Calculated properties

With DFT-r2SCAN, we obtain for substitutional Ti at the Hf site in an amorphous HfO$_2$ stack between TiN(001) electrodes with 5.2 extra O/nm² (in a-HfO$_2$, 9.6 Å from the outermost atomic plane of the electrode at interface 2, coordinated by 7 O, 8.6×10¹³ cm⁻²) (remark: one site in one model) a charge state at the electrode Fermi level of 0.00 e, a number of electrons transferred from the defect to the electrode (Bader) of 0.00, a QTAIM atomic charge of Ti of 2.33 e and a shortest bond length of the Ti atom, to O of 1.86 Å.

Calculations on La on Zr's site in a stack of monoclinic ZrO2(010) between TiN(001) electrodes with 5.5 more O per nm² (5.9 Å from the electrode's outer plane at interface 1, in the monoclinic ZrO2, at a site bonded to 7 O, 9.2×10¹³ per cm²) with LAK (remark: one site in one model) yield a charge state at the electrode Fermi level of -1 e, a number of electrons transferred from the defect to the electrode (Bader) of -0.30 and a QTAIM atomic charge of La of 2.17 e.

With DFT-HSE06, we obtain for substitutional aluminum on the hafnium site in a monoclinic HfO$_2$(010) capacitor with two Mo(110) electrodes and 5.6 extra oxygen atoms per square nanometer (monoclinic HfO$_2$ region, 10.6 Å away from the last atomic plane of the electrode at interface 2, bonded to 7×O, 9.4×10¹³ cm⁻²) (remark: one site in one model) a charge state at the electrode Fermi level of -1 e, a number of electrons transferred from the defect to the electrode (Bader) of -0.37, a shortest bond length of the Al atom, to O of 1.85 Å and a QTAIM atomic charge of Al of 2.59 e.